First-principles data

| compound | space group | system | theory | remark | result |
|---|---|---|---|---|---|
| paraguanajuatite (Bi2Se3) | - | point defect Pt_{Bi}, atoms exchanged with reservoirs of the pure elements | rev-vdW-DF2 with HSE06 band edges | not checked against measurements | formation energy with Fermi level in mid gap 1.01 eV; most stable charge with Fermi level in mid gap 1 e |
| silicon monovacancy near the interface of Si2N2O with the (001) face of silicon | - | 9.0 Å deep on the Si side of interface 2, 4 Si bonds at the site | DFT-HSE06 | one site in one model; a nearby site is lower; a lower state of another sort isn't counted; a broken-symmetry spin state; this method missed its lab check | effective correlation energy U (charge +1) 0.14 eV |
| gaseous AsCl2(OiPr) | - | name: dichloro(isopropoxy)arsine | binary-encounter-Bethe (BEB) theory on Hartree-Fock orbitals with an ωB97M-V threshold | not checked against measurements | electron energy at the peak of the ionization cross section 76 eV |
| wurtzite GaN | - | Mn_{Ga}–V_{N} pair, charge -1, spin 2, about C1 symmetry, nucleus: Ga with 3 N at 1.97 to 2.02 Å, 2.76 Å from the atom with the most spin | PBEsol on HSE06 geometries | may be spin-contaminated | quadrupole coupling eQVzz/h of ⁶⁹Ga 12.3 MHz; net spin on the atom (in its Voronoi cell) -0.113 electrons |
| SiH(CH3)3* on Ir(111) at an acac precoverage of 3.1 nm⁻² | - | 1.61 nm² cell, acac: acetylacetonate | RPBE//rev-vdW-DF2 | the same calculation in rev-vdW-DF2 missed its lab check on clean surfaces; the layer has a lower arrangement that the search missed; the search may have missed a lower arrangement of the layer | adsorption energy (negative if bound) 0.31 eV |
| Cl-terminated Si(111) (one Cl per surface Si atom) | - | one impact of a neutral 50 eV Ar atom, perpendicular incidence, target point 0.1 Å from the highest Si, line 0.10 Å from Cl lying 2.1 Å above the top and 0.10 Å from Si lying at the top, substrate at 0 K, depth zero at the host's highest atom and negative above it | r²SCAN molecular dynamics | one trajectory, not a mean | kinetic energy of the slab (at 47.3 fs) 40.11 eV; kinetic energy of the slab (at 72.2 fs) 22.62 eV; kinetic energy of the slab (at 98.8 fs) 9.31 eV; kinetic energy of the slab (at 123.9 fs) 4.43 eV; kinetic energy of the slab (at 150.9 fs) 6.85 eV; kinetic energy of the slab (at 177.9 fs) 7.21 eV |
| cubic Y2O3 | Ia-3 | N on O's site next to N on O's site, charge +2, spin 1, about C2 symmetry, nucleus: Y with 5 O at 2.17 to 2.28 Å and 1 N at 2.56 Å, 2.56 Å from the atom with the most spin, mean of 4 alike | DFT-HSE06 | the isotropic part lacks core polarization | isotropic ⁸⁹Y hyperfine coupling a -9.59 MHz; axial ⁸⁹Y hyperfine coupling b (A∥ = a + 2b) -1.32 MHz |
| reaction SiH2Cl2* → SiH2Cl* + Cl* on Si-terminated CoSi2(111) precovered with 2.7 Me-amd per nm² | - | 1.49 nm² cell, Me-amd: N,N'-dimethylacetamidinate | rev-vdW-DF2 | this method missed its lab check on clean surfaces' barriers; the layer has a lower arrangement that the search missed; the barrier may be too low, as DFT didn't follow the whole path; any barrier to entering the layer is left out | energy of the transition state relative to the gas-phase reactant -0.57 eV |
| fluorinated rutile SnO2(110) (9.3 F/nm²) | - | reaction Sn(DME)* + 4 F* → Sn vacancy + SnF4(DME)(g) (DME = 1,2-dimethoxyethane) at a top Sn atom (originally bonded to 5 O and 1 F), in-plane supercell area: 1.29 nm2 | RPBE//r²SCAN+rVV10 | not checked against measurements; a state may be metastable; sensitive to the slab's thickness | desorption energy of the etch product -0.12 eV |
| hydrogenated amorphous SiC with 42 atomic percent hydrogen (simulated as Si40C44H60) | - | reaction Si-Si + H2S → Si-SH + H-Si of one molecule with one Si-Si bond, attack on Si bonded to 3 C and 1 Si at one representative 2.47 Å bond, displacing Si bonded to 3 C and 1 Si at 101°, 110° and 119° to the breaking bond | rev-vdW-DF2 on r²SCAN+rVV10 geometries | not checked against measurements; the glass is a bond-switching model | energy of the molecule beside the bond before it reacts (relative to the free gas and the empty glass) 2.05 eV |
| Ru(PhEt)(chd) adsorbed on Ru(10-15) precovered with 5.9 NH per nm² | - | 1.69 nm² cell, PhEt: ethylbenzene, chd: 1,3-cyclohexadiene | optB88-vdW//rev-vdW-DF2 | the same calculation in rev-vdW-DF2 missed its lab check on clean surfaces; a bond is so stretched that an adsorbate may be little more than its pieces; the layer rearranges into a higher form than its reference, and a lower one may exist; an adsorbate's ring lies on the surface, and has nearly left its metal; it may split as it lands; an adsorbed state may be short-lived; the search may have missed a lower arrangement of the layer | change in adsorption energy from the clean surface (positive if weaker) 2.51 eV |
| gaseous AsHBr2 | - | name: dibromoarsine | binary-encounter-Bethe (BEB) theory on G0W0 levels//ωB97X-D3(BJ) | this method missed its lab check | peak total electron-impact ionization cross section 13.1 Å² |